Calculated properties

We ran rev-vdW-DF2 on the band of the O-H stretch of hydrogen-bonded OH bonded to Si (the 2nd highest in wavenumber of 3 such; one mode per cell) at the reacting site after the step O-H* + SiMe3(NC4H8) → O-SiMe2(NC4H8)* + CH4 on amorphous SiO2 with 4.1 OH/nm² (1.5 nm² cell) (remark: such values missed their lab check in r2SCAN+rVV10; one small patch, and a learned potential made the glass; the product may have lower forms) and found that its harm. freq. is 3177 cm-1. We ran PBEsol on the band of the skeletal bend at N bonded to two C and Si (mixed with the torsion of CH3 bonded to C; skeletal bend at CH2 bonded to C and N; the lower in wavenumber of 2 such; one mode per cell) at the reacting site before the step O-H* + O-SiH2(NEt2)* → (O)2SiH2* + HNEt2 (earlier: SiH2(NEt2)2 binds at O-H and loses NEt2 as HNEt2) on amorphous InGaZnO4 with 6.9 OH/nm² (1.2 nm² cell) (remark: such values missed their lab check in r2SCAN+rVV10; one small patch, and a learned potential made the glass) and found that its harm. freq. is 293 cm-1.